Computed values

germanium disulfide (GeS2) (P42/nmc), silicon atom occupying a germanium lattice site, 1-in-8 replacement
functional: evGW@r2SCAN
calculated widest gap near the Fermi level: 3.124 eV
calculated gap between filled and empty levels: 3.124 eV
experiment: undoped GeS2 (phase not stated): band gap = 3.4 eV